Rh₂Al₅ (P6₃/mmc), (101̄1) surface plane, outermost layer Al, subsurface 2 Rh by r²SCAN → vacuum work function 4.53 eV
Y₃Si₄ (Cmcm), (010) surface plane, outermost layer 2 Si, subsurface Y by r²SCAN → vacuum work function 3.52 eV
YRu₃B₂ (P6/mmm), (101̄0) surface plane, outermost layer B, subsurface 2 Ru by r²SCAN → vacuum work function 5.25 eV
V₆GeSb (Pm3̄), (110) surface plane, outermost layer a half layer of GeSb, subsurface 2 V by r²SCAN → vacuum work function 4.20 eV
HfTi₂N₂ (Immm), (103) surface plane, outermost layer Ti, subsurface HfN₂ by r²SCAN → vacuum work function 3.23 eV
zinc germanium diarsenide (ZnGeAs₂) (R3m), (101̄1) surface plane, outermost layer Zn, subsurface As by r²SCAN → vacuum work function 4.82 eV
BaSb2 (P21/m), (100) surface, ending in Ba over Sb by r²SCAN+rVV10 → vacuum work function 2.05 eV
Mg2B (P-3m1), (0001) surface, ending in Mg over 2 B by r²SCAN → vacuum work function 4.25 eV
La₃Ni₄Ge₄ (Immm), (100) surface plane, outermost layer La₃Ni₄Ge₄, subsurface La₃Ni₄Ge₄ by r²SCAN → vacuum work function 3.66 eV
ScPtSn (P6̄2c), (0001) surface plane, outermost layer a half layer of Pt, subsurface Sc₃Pt by r²SCAN → vacuum work function 3.49 eV
Remeika phase La₃Rh₄Sn₁₃, (111) surface plane, outermost layer 3 Sn, subsurface La₃Rh₄ by r²SCAN → vacuum work function 3.82 eV
CaNi₂As₂ (I4/mmm), (103) surface plane, outermost layer Ni, subsurface As by r²SCAN → vacuum work function 4.02 eV